Computed values

When the Co(PF3)4 adsorbate on the CoSi(100) slab with mixed Co–Si termination and a pre-existing P adlayer of 5.1 atoms/nm² (1.56 nm² cell) is calculated with r²SCAN+rVV10//rev-vdW-DF2 (remark: the same calculation in rev-vdW-DF2 missed its lab check on clean surfaces; the surface itself rearranges; the slab's lower magnetic state isn't used), the ΔE_form (ref. Co(s), HF(g), PH3(g), H2(g)) is -8.29 eV.
We ran r2SCAN on Hf on Al's site near the interface of amorphous HfO2 on amorphous Al2O3 (2.1 Å into the amorphous Al2O3 from interface 1, at a site bonded to 5 O, Fermi level at the VBM of amorphous HfO2, against hcp Hf and fcc Al) (remark: one site in one model; not checked against measurements) and found that its E_f (q = +1) is -3.66 eV.
When Rh(PF3) adsorbed on Rh(100) is calculated with RPBE//rev-vdW-DF2 (remark: the same calculation in rev-vdW-DF2 missed its lab check; a ligand is bound by another atom than usual), the ΔE_form (ref. Rh(s), HF(g), PH3(g), H2(g)) is -1.29 eV.
When Ni(CH2CHCH2)Cp adsorbed on Ni-terminated δ-Ni2Si(100) (axes b < a < c) precovered with 22.9 Ni per nm² (1.05 nm² cell) is calculated with rev-vdW-DF2 (remark: this method missed its lab check on clean surfaces), the formation energy w.r.t. Ni(CH2CHCH2)(C5H5)(g) is -3.97 eV and the adsorption energy difference from the bare surface (positive if weaker) is -0.72 eV.